Simulation summary

With GLLB-SC, we obtain for monoclinic Hf₃ZrS₅Se₃ (space group Pm) (+1.5% uniaxial deformation along [100]) (remark: doubtful) a conduction-band effective mass of 0.55 m₀.

Calculations on monoclinic In₂GaYN₄ (space group Cm) with DFT-PBE yield a conduction-band effective mass of 0.09 m₀.

With GLLB-SC, we obtain for cubic Cs₂LiBiBr₆ (space group Fm-3m) (uniaxially strained by +1% along [111], zero transverse strain) (remark: doubtful) a conduction-band effective mass of 0.56 m₀.

Calculations on rhombohedral Ru₄GeSi₃ (space group R3) with rSCAN (remark: doubtful: the gap is so narrow that the bands may be inverted) yield a conduction-band effective mass of 1.18 m₀.

Calculations on orthorhombic FeS₂ (-0.8% uniaxial deformation along [001]) with DFT-r2SCAN yield a conduction-band effective mass of 1.58 m₀.

Calculations on hexagonal MgS (space group P6₃mc) (-2.25% (11-20) biaxial strain) with r²SCAN+D3(BJ)-ATM yield a conduction-band effective mass of 0.28 m₀.

With DFT (LDA), we obtain for Cd3ZnS4 (space group P3m1) (-1.2% biaxial strain in the (0001) plane) a conduction-band effective mass of 0.13 m₀.

With RPBE, we obtain for monoclinic SnCO₄ (space group Cc) (remark: doubtful: it relaxed to a cell whose proportions differ from the given one's by over 8%) a conduction-band effective mass of 0.69 m₀.

Calculations on rhombohedral RbAsF₆ (space group R-3) (-2.4% uniaxial deformation along [0001]) with PBE+D3 (remark: doubtful: this method may have relaxed the cell to another structure than the given one) yield a conduction-band effective mass of 1.07 m₀.

Calculations on rhombohedral Ba₂LaTaO₆ (space group R-3) (+1.5% (0001) biaxial strain) with DFT-r2SCAN yield a conduction-band effective mass of 0.79 m₀.

Calculations on tetragonal Ba₃ZrHf₂O₉ (space group P4/mmm) with DFT-PBE yield a conduction-band effective mass of 0.50 m₀.

With PBE+D3(BJ), we obtain for a nanosheet of GeSnI₄ (in-plane strain: -1.5%, biaxial) a conduction-band effective mass of 0.25 m₀.